{"formula": "α-gallium(III) nitride", "case": "substitutional Sb impurity at the N site, total magnetic moment 1 μB for q = +1 and 0 μB for q = 0", "xc": "DD-r2SCAN", "remark": "such values missed their lab check", "vertical emission energy if radiative (electron capture at charge +1) [eV]": 1.98, "vertical photoionization energy (electron release from charge 0) [eV]": 2.99, "vertical emission energy if radiative (hole capture at charge 0) [eV]": 0.70, "vertical photoionization energy (hole release from charge +1) [eV]": 1.71}
{"formula": "4H-silicon carbide", "case": "vacancy–Ti defect pair (v_{C}–Ti_{Si}), hk pair with h on the C sublattice and k on the Si sublattice, net magnetic moment 1 μB when the charge is -1 and 0 μB when it is -2", "xc": "hybrid DFT (HSE06)", "remark": "such energies were too low in their lab check", "vertical emission energy if radiative (electron capture at charge -1) [eV]": 0.30, "vertical photoionization energy (electron release from charge -2) [eV]": 1.17, "vertical emission energy if radiative (hole capture at charge -2) [eV]": 1.97, "vertical photoionization energy (hole release from charge -1) [eV]": 2.84}